Q: What does LDA give for zinc metagermanate (ZnGeO₃) (C2/m)?
A: The enthalpy of formation is -1.85 eV per atom.

Q: What does PBEsol give for Pt2Mo-type VNi₂?
A: The enthalpy of formation is -0.26 eV per atom.

Task: estimate the PBE result for Sn2Ge3Se2Te2S (Cm) (remark: doubtful: it includes the strain energy of another functional's geometry).
Answer: enthalpy of formation -0.21 eV per atom

Q: What does PBE+D3 give for In₂Ga₂As₃P (Pm)?
A: The enthalpy of formation is -0.30 eV per atom.